Simulation summary

* F at the symmetric [1-100] tilt grain boundary with (11-23) boundary plane in hcp Ru, one solute per 0.83 nm² of GB, occupying the Ru site that is most compressed: DFT-r2SCAN (remark: this method missed its lab check) E_seg relative to a substitutional site in bulk Ru (negative if bound) -0.41 eV